Compound & Case & Functional & q_Hirshfeld(Ir) in the product [e] \\
\hline
the gas-phase oxidative addition IrCl(CO)3 + SiH2Cl2 → IrH(SiHCl2)Cl(CO)3 & - & ωB97X-D3(BJ) & 0.04 \\
the gas-phase oxidative addition Ir(Me-amd)(CO)2 + CH4 → IrH(Me-amd)(CH3)(CO)2 & Me-amd: N,N'-dimethylacetamidinate & ωB97X-D3(BJ) & 0.19 \\
gas-phase reaction of Ir(hfac)(CO) with CH4 to give IrH(hfac)(CH3)(CO) & hfac: hexafluoroacetylacetonate & ωB97X-D3(BJ) & 0.28 \\